First-principles data

polar orthorhombic (Pca21) Hf0.75Zr0.25O2 with Y on 12.5% of the cation sites and compensating vacancies on 3.12% of the O sites, stress-free, one quasi-random Hf21Zr7Y4O62 cell, single domain, axis 1 the long one and 3 along the polarization as counted from fluorite | DFT (PBEsol) (remark: not checked against measurements) | piezoelectric charge coefficient (d33) -1.1 pm/V | piezoelectric charge coefficient (d31) 2.8 pm/V | piezoelectric charge coefficient (d32) -3.4 pm/V | piezoelectric charge coefficient (d15) 4.6 pm/V | piezoelectric charge coefficient (d24) 10.3 pm/V | d33,f piezo coefficient of a clamped thin film (c-axis direction) -1.44 pm/V
CCH₂CCHCHCC* fragmentation step giving CCHCHCC* + CH₂C* on an Ir(100) slab | RPBE//rev-vdW-DF2 (remark: the barrier may be too low, as DFT didn't follow the whole path) | reaction barrier measured from the adsorbed reactant 1.10 eV
amorphous GaZnO_x (Ga/Zn = 1/1), Zn atom (bonded to 5 O; 3.47 Å from the defect) at an O vacancy holding one H (charge +1; as H on metal; the missing O was bonded to 2 Ga and 1 Zn; nearest metals Zn at 1.9 Å, Ga at 2.0 Å, Ga at 3.1 Å, Zn at 3.3 Å and Zn at 3.5 Å) | DFT (r2SCAN) (remark: not checked against measurements; a learned potential made the glass; without the cell's charged background, about 0.2 eV higher per unit of positive charge; with the core hole its sign may differ) | ΔEB(Zn 1s, initial state) with respect to the pristine-film Zn average -0.34 eV | ΔEB(Zn 1s, initial state) with respect to the same site in the defect-free cell 0.51 eV
the reaction SiCl4* → SiCl3* + Cl* on Ni/Si-terminated NiSi(111) precovered with 1.9 Me-amd per nm², 1.54 nm² cell, Me-amd: N,N'-dimethylacetamidinate | rev-vdW-DF2 (remark: the search may have missed a lower arrangement of the layer; the saddle is mainly another motion than the bond's breaking) | stretched Cl-Si bond length in the TS geometry (bond breaking) 2.08 Å | absolute value of the transition-state imaginary frequency, frozen slab 95 cm⁻¹ | transition-state net Bader charge of the adsorbate -0.34 e | zero-point energy correction to the forward activation energy -0.03 eV
the second intermediate in the aqueous cleavage of the Si-N bond of Si(CH3)(NH2)2-NHSiH3 (a cluster model of SiCN) by two HF, 3 further explicit waters, etchant at 1 mol/L, its parts already together, associative path; at this point: adduct | B3LYP-D4/C-PCM | Si–N distance to the leaving group 1.722 Å | d(Si–F) of the new bond 1.741 Å | angle between the newly formed bond and the leaving-group bond 90 °
gas-phase addition MoOCl4 + SiH3N(CH3)2 → Mo(N(CH3)2)(SiH3O)Cl4 | r2SCAN-D4//ωB97X-D3(BJ) (remark: not checked against measurements) | enthalpy barrier at 298 K with respect to the free reactants on the singlet potential energy surface 54.9 kJ/mol
the reaction Rh(CH2CHCH2)(CO)2(g) + 3 HCOOH(g) → Rh(s) + 8 CO(g) + 11/2 H2(g) | ωB97M-V with measured sublimation enthalpies (remark: this method missed its lab check) | reaction enthalpy ΔH at T = 298 K 4.57 eV
Nb in place of one Al atom in the top plane of the Al/Co-terminated CoAl(110) surface | RPBE on rescaled rev-vdW-DF2 geometries (remark: the same calculation in rev-vdW-DF2 missed its lab check on pure metals) | energy to replace one aluminum atom with niobium using the elemental solids as reservoirs 0.59 eV | solute segregation energy (zero at the corresponding site 4.1 Å deep, negative where this site is more stable) -0.26 eV
cleavage of TiBr₄* into TiBr₃* + Br* on an Al₃Ti(110) slab terminated by Al and pre-covered by 5.7 C₂H₅ per nm², 1.4 nm² cell | RPBE//rev-vdW-DF2 (remark: the barrier may be too high, as the path starts above the reactants' lowest state; the program warned about an electronic state; the layer rearranges into a higher form than its reference, and a lower one may exist; only an estimate, as no saddle converged) | apparent activation barrier, referenced to the gas-phase reactant 2.07 eV
Si pseudomorphically strained on Si₀.₇₅Ge₀.₂₅(001), Si atom (bonded to 4 Si at 2.36 to 2.37 Å; 2.9 Å from the defect's centre; 2.0 Å into the Si from the interface) at interstitial H (charge -1; 1.9 Å into the Si from the interface) in a stack | HSE06 ΔSCF (remark: atoms' shifts narrowly missed their lab check; one small model of the interface; the frozen core made Si's shifts 12% too large in test molecules) | ΔEB(Si 2p) relative to the same atom in the defect-free system -0.30 eV
β-phase Si₃N₄ (0001) surface functionalized with NH₂ at 6.0 groups/nm² and NH at 6.0 groups/nm², etch step (*N)2(*NH)TiF + HCl(g) → (*N)2TiClF···*NH2 (HCl adding across the Ti-N back bond (to *NH); Ti in place of the reacting Si atom), 1.50 nm² cell | r2SCAN+rVV10 | ΔZPE_rxn (separated reactants → product) 0.18 eV
bare RuAl(110), ordered monolayer of the carboxylic acid C13H23F3O2 (R-COOH → RCOO* + ½ H2, R = 12,12,12-trifluorododecyl), 3.19 molecules per nm², 2 per cell | optB88-vdW on rev-vdW-DF2 geometries (remark: this kind of calculation missed its lab check; r2SCAN+rVV10's magnetism here may be an artefact; such changes were mostly too negative; noisy by about 0.05 eV) | work-function modification Δϕ due to the coating -0.40 eV
GaAlAs2 (P-4m2) with Zn on 12.5% of the Al sites (1.4×10²¹ cm⁻³), ordered alloy, periodic array of neutral dopants, at the undoped r2SCAN lattice, no spin-orbit coupling | HSE06 on r2SCAN geometries (remark: this method missed its lab check) | m_opt,c of the pristine host under rigid-band hole doping to the same carrier concentration 0.493 m0 | rigid-band in-plane (⊥ c) optical effective mass of the undoped host at the same hole density 0.495 m0
α-gallium mononitride, Ga-site In neighboring Ga-site Mg (In_Ga–Mg_Ga), charge -1, Cs symmetry, local vibrational mode: the highest of 3, in a phonon gap | HSE06 at r2SCAN's lattice (remark: its lab check passed, but had no case like this) | harm. freq. 376 cm⁻¹
carbon (C) [Fd3̄m], Fe at a substitutional site (Fe_C), charge -1, spin 1/2, about C3v symmetry, nucleus: C with 4 C at 1.49 to 1.55 Å, 2.51 Å from the atom with the most spin, mean of 3 alike | hybrid DFT (HSE06) | isotropic ¹³C hyperfine coupling constant -12.9 MHz | ¹³C anisotropic hyperfine parameter b (A∥ = a + 2b) 0.55 MHz | net unpaired spin inside the atomic Voronoi polyhedron 0.000 electrons | s-projected spin magnetization within the atom's PAW sphere -0.002 electrons | atomic p spin population ρp (PAW sphere) -0.008 electrons
a shorted capacitor of polar (Pca21) Hf0.5Zr0.5O2 (001) between Mo(110) electrodes, 8 cation planes thick, ordered alloy, bcc Mo strained to fit the film, abrupt single-domain model, polarization counted from cubic fluorite, with 1/2 O removed and 1/2 F added for each outermost cation at its top interface, polarized toward the top interface | TASK on r2SCAN+rVV10 geometries (remark: not checked against measurements) | out-of-plane electric field in the film (negative when opposite to the polarization) 0.4 MV/cm